DFT results

CsNaLiBr₃ (Cmcm) by r2SCAN+rVV10 => ΔHf -1.86 eV/atom
ZrFe4Ag (F-43m) by r²SCAN => interband ε2 at 3 eV 13, interband ε2 at 5 eV 7.8
EuPdIn₂ (Cmcm) by r²SCAN => elastic tensor component C44 28.6 GPa, elastic tensor component C55 53.0 GPa, elastic tensor component C66 21.5 GPa
ScZr2As2 (P4/mbm) by r²SCAN => interband ε2 at 0.5 eV 31, interband ε2 at 0.75 eV 36, interband ε2 at 1 eV 34, interband ε2 at 1.25 eV 27, interband ε2 at 1.5 eV 23, interband ε2 at 2 eV 17